Computed values

- H2O(ad) → OH(ad) + H(ad) on Cp/Mo(110) (Cp precoverage 2.3 × 10¹⁴ cm⁻²), in-plane cell area 1.75 nm²: optB88-vdW//rev-vdW-DF2 (remark: the same calculation in rev-vdW-DF2 missed its lab check on clean surfaces' barriers; any barrier to entering the layer is left out) transition-state energy relative to the gas-phase reactant -0.26 eV
- surface reaction cyclo[CH2CH2CH2CH2CH2](ads) → cyclo[CH2CH2CH2CH2CH](ads) + H(ads) on Ru(10-15): RPBE//rev-vdW-DF2 transition-state energy relative to the gas-phase reactant 0.64 eV